Computed values

COH(ads) on Ni(111) | rev-vdW-DF2 | shortest C-Ni distance (adsorbate C, surface Ni): 1.84 Å | length of the C–O bond in the adsorbed state: 1.33 Å | length of the O–H bond in the adsorbed state: 0.98 Å
CH₃NC/δ-Ni₂Si(100) (Ni-terminated, axes b < a < c) | rev-vdW-DF2 | shortest C-Ni distance (adsorbate C, surface Ni): 1.78 Å | shortest N-Ni distance (adsorbate N, surface Ni): 1.98 Å | longest C-N bond length in the adsorbate: 1.45 Å | length of the C–H bond in the adsorbed state: 1.10 Å
CH₃C adsorbate on the Al/Ni-terminated NiAl(110) facet | rev-vdW-DF2 | shortest C-Ni distance (adsorbate C, surface Ni): 1.95 Å | shortest C-Al distance (adsorbate C, surface Al): 2.14 Å | C–C bond length in the adsorbate: 1.54 Å | length of the C–H bond in the adsorbed state: 1.10 Å